DFT results

formula  symmetry  case  method  remark  result
the gas-phase reaction Sc(iBu)Cl2 → ScCl2 + iBu  -  -  a collision-limit estimate on r2SCAN-D4//PBE0-D3(BJ)  not checked against measurements  upper bound on log10(k∞/s⁻¹) at 200 °C -10.6; upper bound on log10(k∞/s⁻¹) at 300 °C -5.3; upper bound on log10(k∞/s⁻¹) at 400 °C -1.6
slab model of the orthorhombic Pca21 Hf0.5Zr0.5O2 (101) surface (free-standing, 8 cation layers)  -  polar axis c, Hf and Zr in alternate planes, with 1 × (O replaced by N on the positive face and O replaced by F on the negative face) per 37 Å² cell  r2SCAN+rVV10  not checked against measurements  relative polar displacement (film center/bulk, along P_bulk) 99 %; magnitude of the cation off-centring relative to the anions, parallel to the surface, at the centre of the film 0.196 Å; mid-slab polar offset of cations from anions in the direction of the positive surface 0.208 Å
BaZn2Si2  I4/mmm  r2SCAN structure  PBEsol  -  ballistic conductance per unit area across the (001) plane 0.232 ×10¹⁵ S/m²; ballistic conductance per unit area across the (100) plane 0.311 ×10¹⁵ S/m²; ballistic conductance per unit area across the (110) plane 0.292 ×10¹⁵ S/m²; ballistic conductance per unit area across the (101) plane 0.300 ×10¹⁵ S/m²; ballistic conductance per unit area across the (111) plane 0.290 ×10¹⁵ S/m²
amorphous Al2O3 with 7.2 OH per nm²  -  surface O atom (bonded to 3 Al; accepting an H bond from O; 2.9 Å below the adsorbate-free surface's top heavy atom) beside intact adsorbed AlCl3, coverage 0.90 per nm²  HSE06 ΔSCF on r2SCAN+rVV10 geometries  its lab check passed, but had no case like this; one small patch, and a learned potential made the glass; the surface is metastable, as it has a lower form; a bond of the surface opens  O 1s core-level binding energy (CLBE, from the surface's pre-adsorption vacuum level, aligned to one measured peak) 535.90 eV; O 1s BE shift from the substrate signal -0.09 eV
amorphous InGaO_x (In/Ga = 3/1)  -  Ga atom (bonded to 4 O; 2.95 Å from the defect) at interstitial H (charge +1; as a hydroxyl; nearest metals Ga at 2.5 Å, In at 2.7 Å, Ga at 2.9 Å, Ga at 3.2 Å and In at 3.2 Å)  HSE06 on r2SCAN geometries  such values missed their lab check; a learned potential made the glass  C_Q (e²qQ/h) of ⁷¹Ga 20.9 MHz
substrate-free HfO2 film 2 cation layers thick, cut parallel to the (001) plane of the monoclinic P21/c crystal  -  2 O removed per 26 Å² of each surface, with 2 F added in place of each  r2SCAN+rVV10  not checked against measurements  cation sublattice layer spacing L1–L2 (L1 at the surface, both faces averaged) 2.637 Å
amorphous In-Ga-Zn-O (In:Ga:Zn = 1:1:4)  -  Zn atom (neighbours O at 1.90, 1.97, 2.05 and 2.06 Å; H at 1.78 Å; nearest metal Zn at 2.96 Å; 1.78 Å from the defect) at interstitial H (charge 0; as H on metal; nearest metals Zn at 1.8 Å, Zn at 1.8 Å, Ga at 3.1 Å, In at 3.1 Å and Zn at 3.2 Å)  LAK on r2SCAN geometries  a learned potential made the glass; the structure isn't a minimum in HSE06; the isotropic part lacks core polarization; this form is never the stable one in HSE06  ⁶⁷Zn isotropic hf coupling -56.6 MHz; principal ⁶⁷Zn HFCC (smallest in magnitude) -41.6 MHz; principal ⁶⁷Zn hyperfine coupling constant of intermediate magnitude -53.8 MHz; ⁶⁷Zn hyperfine principal value (largest in magnitude) -74.3 MHz
solid Ti(C14H18Si2)(NEt2)2 (C14H18Si2 has SMILES C[Si]1(C)c2ccc[c-]2[Si](C)(C)c2ccc[c-]21)  -  molecular crystal, space group P21/c, Z = 4 in the primitive cell, hypothetical structure based on the Zr analogue  PBE0-D4//rev-vdW-DF2  the same calculation in rev-vdW-DF2 missed its lab check on differences between like compounds; the molecule's bonding changes as it leaves the crystal  ΔE_sub (static, no vibrations) 89.3 kJ mol⁻¹; ΔH_sub(298 K) estimated as ΔE_static − 2RT 84.4 kJ mol⁻¹; change in D4 dispersion energy on sublimation (static, gas minus crystal) 147.6 kJ mol⁻¹
Nb-substituted BaTiO3 perovskite (2 Nb replacing Ti, 1 Ba vacancy, 8-f.u. cell)  -  lowest-energy configuration found, zero stress, space group Cm, pseudocubic axes with a ≤ b ≤ c  PBEsol  not checked against measurements; includes local shifts around the defects  average polar displacement of Ti along a 0.073 Å; mean polar off-centring of titanium along the b axis 0.073 Å; average polar shift of Ti in the c direction 0.114 Å
amorphous In-Ga-Zn-O (In:Ga:Zn = 1:3:6)  -  O atom (bonded to 1 In and 2 Zn; 2.99 Å from the defect) at an O vacancy holding two H (charge 0; as two H on metals; the missing O was bonded to 1 Ga and 3 Zn; nearest metals Zn at 2.0 Å, Zn at 2.1 Å, Ga at 2.6 Å, Zn at 2.8 Å and Zn at 3.3 Å)  HSE06 on r2SCAN geometries  such values missed their lab check; a learned potential made the glass  ¹⁷O quadrupole coupling constant (C_Q) 5.54 MHz
free-standing (100)-oriented anatase TiO2 film (I41/amd, 8 cation layers thick)  -  both faces substituted, each with 4 × (NH instead of O) per 72 Å², 2×1 cell  r2SCAN+rVV10  not checked against measurements; sensitive to the arrangement of H; the k-mesh can miss a band edge  ionisation energy I (mean of top and bottom faces) 6.05 eV; average electron affinity (EA) of the top and bottom surfaces 3.98 eV; theoretical band gap Eg (counting any surface states) 2.07 eV
amorphous InZnO_x (In/Zn = 1/5)  -  O vacancy (charge +1; the missing O was bonded to 1 In and 3 Zn; nearest metals Zn at 2.0 Å, In at 2.0 Å, Zn at 2.3 Å, Zn at 2.4 Å and Zn at 3.6 Å)  r2SCAN  not checked against measurements; a learned potential made the glass; this form is never the stable one in HSE06  standard deviation of the full EPR spectrum due to In, Ga and H hyperfine splittings 103.3 mT; rms width of the whole ESR spectrum from In, Ga and H hyperfine coupling with the dominant nucleus omitted 5.0 mT; fractional spin participation ratio in a supercell of approximately 150 atoms 0.098
all-amorphous Al2O3-on-SiO2 stack  -  Al atom (bonded to 4 O at 1.74 to 1.82 Å; 2.5 Å from the defect's centre; 0.1 Å into the amorphous Al2O3 from the interface) at interstitial H (charge +1; 1.9 Å into the amorphous SiO2 from the interface) in a stack  HSE06  one small model of the interface  q_Al (IAO, ground state) 1.44 e
hydroxylated (101) surface of α-cristobalite SiO2, 4.9 OH nm⁻², all single silanols  -  reaction O-Hf(OMe)3* + H2O + H2O → O-Hf(OH)(OMe)2* + MeOH + H2O (co-reactant's ligand exchange; following O-H* + Hf(OMe)4 → O-Hf(OMe)3* + MeOH; the grafted Hf is bonded to one O and one OH of the surface), 1.63 nm² simulation cell  r2SCAN+rVV10  -  zero-point vibrational energy (ZPVE) correction to the barrier height, measured from the adsorbed state -0.16 eV; zero-point energy correction to the transition-state energy relative to the separated reactants 0.08 eV; zero-point correction to the co-adsorption energy of both molecules before reaction 0.25 eV; zero-point energy correction to the reaction energy from the separated reactants to the separated products 0.05 eV
gas-phase DEA reaction SiClBrI + e⁻ → SiClBr + I⁻  -  -  CCSD(T)//ωB97X-D3(BJ)  not checked against measurements  reaction threshold energy from thermochemistry at 0 K -1.61 eV
wurtzite AlN  P63mc  C on N's site next to a vacancy of N, charge -1, spin 1/2, about Cs symmetry, nucleus: N with 4 Al at 1.86 to 1.91 Å, 1.9 Å from the atom with the most spin, mean of 2 alike  DD-PBE0 on HSE06 geometries  the sign means little, as η is near 1  quadrupolar coupling constant CQ for nitrogen-14 0.27 MHz
pristine TiN (100) facet  -  S atom (bonded to 2 H, and to Ti of the surface) of intact adsorbed H2S, 0.86 nm⁻² coverage  r2SCAN on r2SCAN+rVV10 geometries  -  ground-state q_Bader(S) -0.02 e; Q_Bader of S (final state, incl. core-hole charge) -0.22 e; Bader electrons gained by the adsorbate upon core-hole creation (overestimates the charge transfer) 0.91
the gas-phase protolysis ZrF4 + HCl → ZrClF3 + HF  -  -  ωB97X-D3(BJ)  -  entropy change from separated reactants to the transition state on the singlet potential energy surface at 298 K and 1 bar -128.1 J/(mol K); zero-point energy of the singlet transition state relative to the separated reactants 1.3 kJ mol⁻¹
gaseous LaO(OH)  -  name: hydroxooxolanthanum  ωB97M-V//ωB97X-D3(BJ)  -  O 2p character of the vertically ionized orbital 78 %; La 5d character of the vertically ionized orbital 8 %; La 5p character of the vertically ionized orbital 4 %; vacated-MO fraction outside the free atoms' occupied AO shells (vertical ionization) 8 %; r_rms (ionized orbital, vertical ionization) 1.4 Å
Si(100)-(2×1), with one H on each dimer atom  -  etch step (*Si)2(*SiH)SiH + H2O2(g) → (*Si)2(*SiH)Si(OH) + H2O(g) (H2O2 replacing H), 1.18 nm² cell  r2SCAN+rVV10  -  zero-point energy correction to the reaction energy, from separated reactants to separated products 0.02 eV
GeO2 with an amorphous structure  -  reaction Ge-O + H2O → Ge-OH + H-O of one molecule with one Ge-O bond, initial state with the molecule next to one 1.75 Å bond chosen for a low-lying TS, where the attacked Ge has 4 O neighbors and the leaving O has 2 Ge, at 126° to that bond  r2SCAN+rVV10  a learned potential made the glass  Bader charge on the attacked Ge atom 2.57 e; atoms-in-molecules (AIM) net charge of the leaving oxygen -1.23 e; net atomic charge of the molecule's O from Bader analysis -1.28 e; Bader effective charge of the H atom that undergoes transfer 0.65 e
gas-phase reaction Zr(iBu)(NMe2)3 → ZrH(NMe2)3 + Me2C=CH2  -  -  ωB97M(2)//PBE0-D3(BJ)  not checked against measurements  enthalpy change of the reaction at 298 K 100.2 kJ mol⁻¹
Si vacancy on the Nb/Si-terminated (11-20) surface of C40 NbSi2  -  lowest-energy termination, no surface reconstruction  RPBE + transition-state theory with r2SCAN vibrations  the same calculation in r2SCAN missed its lab check on pure metals' adatoms; its lowest form is Si vacancy plus Si on Nb's site plus Nb on Si's site; a lower path may exist; this ideal face wouldn't be stable in equilibrium  log10 of the defect diffusivity perpendicular to [001] in cm²/s at 300 °C -13.5; log10 of the surface mass-transport diffusivity δD (cm³/s) at 100 °C across [001], stoichiometric crystal -43.2; log10 of the surface mass-transport diffusivity δD (cm³/s) at 300 °C across [001], stoichiometric crystal -31.1; log10 of the surface mass-transport diffusivity δD (cm³/s) at 400 °C across [001], stoichiometric crystal -27.8
asymmetric 52.2° grain boundary (3 -4 0)/(2 -11 10) (Σ75) in bcc Nb  -  -  r2SCAN  may depend on the cell's size  r_max of the interstitial voids (to the nearest nucleus) 2.31 Å
β-Si3N4  P63/m  C on Si's site next to a vacancy of N, charge 0, spin 1/2, on the N site with 3 Si at a mean 1.73 Å, about Cs symmetry, nucleus: Si with 4 N at 1.72 to 1.76 Å, 2.83 Å from the atom with the most spin, mean of 2 alike  DD-PBE0 on HSE06 geometries  the isotropic part lacks core polarization  isotropic HFCC of ²⁹Si -41.3 MHz; ²⁹Si anisotropic hyperfine parameter b (with A∥ = a + 2b) -2.42 MHz
Ru  P63/mmc  step along [0001] on the (10-10) surface, unreconstructed, terrace ending in a close pair of planes, one layer high, from the vicinal (4-1-30) surface with terraces 9.4 Å wide, second lowest-energy edge termination in PBEsol, whose least coordinated atom is Ru with 5 neighbours  LDA on rescaled PBEsol geometries  such dipoles came out smaller than the few measured ones  dipole moment per step-edge period μ_step (positive for a work function decrease) 0.394 D
InGaZnO4 (amorphous, low density, 5.24 g/cm³)  -  In atom (bonded to 5 O; to 4 O without the defect; 3.32 Å from the defect) at interstitial H (charge -1; as H on metal; nearest metals Zn at 1.6 Å, In at 2.0 Å, Ga at 2.9 Å, Ga at 3.1 Å and In at 3.3 Å)  LAK on r2SCAN geometries  such values missed their lab check, which had only other elements; a learned potential made the glass; usually not the lowest form at this charge  ¹¹⁵In NQCC (C_Q) 377 MHz
solid Nb(C5H4tBu)2Cl2  -  P212121 molecular crystal, primitive cell of 4 formula units  rev-vdW-DF2  -  average Nb–Cl bond length 2.481 Å; average Nb–C bond length 2.423 Å; closest approach of chlorine and hydrogen atoms in different molecules 2.50 Å; closest approach of carbon and hydrogen atoms in different molecules 2.67 Å; intermolecular d_min(H···H) 2.10 Å
gas-phase Br-loss channel [SnFBr]⁺ → [SnF]⁺ + Br  -  -  ωB97M-V//ωB97X-D3(BJ)  not checked against measurements  E_diss at 0 K 0.52 eV
cobalt (Co)  P63/mmc, hexagonal  unsupported Ø 0.85 nm nanowire with [0001] axial orientation, made, 22 atoms in one repeat length  PBEsol  not checked against measurements  energy ΔE above the bulk crystalline phase (T = 0 K) 0.932 eV atom⁻¹; surface excess energy based on nominal area at 0 K 3.09 J/m²
rhodium metal (Rh)  Fm-3m, cubic  interstitial C paired with Al substituting for Rh, separated by 2.17 Å, 4 host atoms adjacent to both, 5 Rh around C, 108-site supercell  r2SCAN  not checked against measurements  binding energy of the complex (positive if association is favoured) -0.324 eV
decomposition of adsorbed Al(C2H5)Cl to adsorbed AlCl and adsorbed C2H5 on Al-terminated θ-CuAl2(001)  -  -  r2SCAN+rVV10//rev-vdW-DF2  the same calculation in rev-vdW-DF2 missed its lab check  barrier height from the adsorbed reactant to the transition state 0.63 eV